Calculated properties

Compound, Space group, Theory, Remark, E_form [eV atom⁻¹], experiment
Rb2KNaCu2Sb2, Pm, TPSS, doubtful: it includes the strain energy of another functional's geometry, -0.23, -
Mo8Ni, "I4/mmm, no. 139", LDA, doubtful: it includes the strain energy of another functional's geometry, 0.13, -
Lu2MoN6W, "R3, no. 146", PET-OMat-S (machine-learned potential), -, -1.02, -
Co2BO3F, R-3c, PBEsol, not the ground state, -1.43, -
GeNZr3, "Cmcm, no. 63", PBEsol, -, -1.31, -
Co4FeTi, "F-43m, no. 216", PBEsol, doubtful, -0.15, -
ordered Sn0.25Ge0.75S, "Pmmm, no. 47", LDA, doubtful: it includes the strain energy of another functional's geometry, -0.38, -
NbS6VZr, "P3m1, no. 156", PBEsol, doubtful: it includes the strain energy of another functional's geometry, -1.19, -
chalcopyrite CuGaTe2, -, PET-OMAD-S+D3(BJ) (machine-learned potential), -, -0.14, formation enthalpy = -168.2 kJ/mol
AsCuZn, "P63mc, no. 186", PBEsol, -, -0.02, -
BaCaZn2, R3m, LDA, doubtful: it includes the strain energy of another functional's geometry, -0.14, -
Ru7V, "P-6m2, no. 187", HSE06, doubtful: it includes the strain energy of another functional's geometry, -0.09, -